Computed values

| formula | system | method | remark | result |
|---|---|---|---|---|
| gas-phase ligand exchange NiCl2 + Al(N(CH3)2)3 → Ni(N(CH3)2)Cl + Al(N(CH3)2)2Cl | - | ωB97X-D3(BJ) | - | ΔS of reaction at 1 bar and 298 K 37.0 J/(mol K); zero-point energy difference (products minus reactants) -1.0 kJ mol⁻¹ |
| gas-phase protolysis NbH3Cp2 + HI → NbH3CpI + CpH | - | ωB97X-D3(BJ) | - | ΔS of reaction at 1 bar and 298 K 55.4 J/(mol K); zero-point energy difference (products minus reactants) 5.8 kJ mol⁻¹ |
| metathesis reaction RuHCl3 + SiH4 → RuH2Cl2 + SiH3Cl in the gas phase | - | ωB97X-D3(BJ) | a ground state's spin is unsure | ΔS of reaction at 1 bar and 298 K 27.4 J/(mol K); zero-point energy difference (products minus reactants) 0.5 kJ mol⁻¹ |
| gas-phase ligand exchange Ti(CH3CH(CH3)O)4 + SiH2Cl2 → Ti(CH3CH(CH3)O)3Cl + SiH2ClOCH(CH3)2 | - | ωB97X-D3(BJ) | - | ΔS of reaction at 1 bar and 298 K 13.2 J/(mol K); zero-point energy difference (products minus reactants) 2.4 kJ mol⁻¹ |
| gas-phase reaction TiH4 + NH3 → TiH3(NH2) + H2 | - | PBE0-D3(BJ) | not checked against measurements | reaction entropy ΔS_r (298 K, 1 bar) 2 J/(mol K) |
| metathesis reaction MoHCl4 + BH3 → MoH2Cl3 + BH2Cl in the gas phase | - | ωB97X-D3(BJ) | - | ΔS of reaction at 1 bar and 298 K 28.0 J/(mol K); zero-point energy difference (products minus reactants) -2.3 kJ mol⁻¹ |
| the gas-phase reaction HfCl4 + Si(OCH3)(OSiH3)3 → Hf(CH3O)Cl3 + SiCl(OSiH3)3 | second reactant: a molecular model of a methoxy group; surface modeled: silica | ωB97X-D3(BJ) | - | ΔS of reaction at 1 bar and 298 K 11.8 J/(mol K) |
| gas-phase conversion of MoOCl3 to MoO(NH2NH)Cl2 via protonolysis by N2H4 with release of HCl | - | ωB97X-D3(BJ) | - | ΔS of reaction at 1 bar and 298 K -35.3 J/(mol K); zero-point energy difference (products minus reactants) -8.9 kJ mol⁻¹ |
| gas-phase conversion of Sc(OH)Cl2 to Sc(OH)2Cl via protonolysis by H2O with release of HCl | - | ωB97X-D3(BJ) | - | ΔS of reaction at 1 bar and 298 K 0.3 J/(mol K); zero-point energy difference (products minus reactants) -8.6 kJ mol⁻¹ |
| gas-phase reaction between ReCl5 and SiCl2 yielding the insertion product Re(SiCl3)Cl4 | - | ωB97X-D3(BJ) | an atom bridges the metal and another atom in the product | ΔS of reaction at 1 bar and 298 K -168.8 J/(mol K); zero-point energy difference (products minus reactants) 6.2 kJ mol⁻¹ |
| gas-phase ligand exchange Sn(N(CH3)2)4 + AlCl3 → Sn(N(CH3)2)3Cl + Al(N(CH3)2)Cl2 | - | ωB97X-D3(BJ) | - | ΔS of reaction at 1 bar and 298 K 16.3 J/(mol K); zero-point energy difference (products minus reactants) 3.2 kJ mol⁻¹ |
| gas-phase protolysis Pt(CH3)CpI2 + HI → PtCpI3 + CH4 | - | ωB97X-D3(BJ) | - | ΔS of reaction at 1 bar and 298 K -1.1 J/(mol K); zero-point energy difference (products minus reactants) 6.4 kJ mol⁻¹ |
| metathesis reaction CuCl + GeH4 → CuH + GeH3Cl in the gas phase | - | ωB97X-D3(BJ) | - | ΔS of reaction at 1 bar and 298 K 5.4 J/(mol K); zero-point energy difference (products minus reactants) -4.5 kJ mol⁻¹ |
| gas-phase reaction Ru(cyclo[CHCHCHCHN])(EtCp) + SiF(OSiH3)3 → Ru(cyclo[CHCHCHCHN])F + Si(OSiH3)3(cyclo[C(CH2CH3)CHCHCHCH]) | second reactant: a molecular model of a fluoride; surface modeled: silica | ωB97X-D3(BJ) | - | ΔS of reaction at 1 bar and 298 K 16.2 J/(mol K); zero-point energy difference (products minus reactants) -5.9 kJ mol⁻¹ |
| gas-phase abstraction Ru(cymene)(tmm) + F → Ru(cyclo[C(CH(CH3)2)CHCHC(CH2)CHCH])(tmm) + HF | cymene: p-cymene, tmm: trimethylenemethane | ωB97X-D3(BJ) | - | ΔS of reaction at 1 bar and 298 K 11.1 J/(mol K); zero-point energy difference (products minus reactants) -10.7 kJ mol⁻¹ |
| protolytic ligand substitution of RhF6(g) with (CH3)2NNH2(g) that produces Rh(CH3N(CH3)NH)F5(g) and releases HF(g) | - | ωB97X-D3(BJ) | a species has a lower, rearranged form | ΔS of reaction at 1 bar and 298 K -2.7 J/(mol K); zero-point energy difference (products minus reactants) -7.3 kJ mol⁻¹ |
| the gas-phase oxidative addition RhH(PF3)3 + HCl → RhH2Cl(PF3)3 | - | ωB97X-D3(BJ) | - | ΔS of reaction at 1 bar and 298 K -155.9 J/(mol K); zero-point energy difference (products minus reactants) 11.8 kJ mol⁻¹ |
| gas-phase conversion of WCl2I3 to WClI4 via protonolysis by HI with release of HCl | - | ωB97X-D3(BJ) | - | ΔS of reaction at 1 bar and 298 K -9.3 J/(mol K); zero-point energy difference (products minus reactants) 2.0 kJ mol⁻¹ |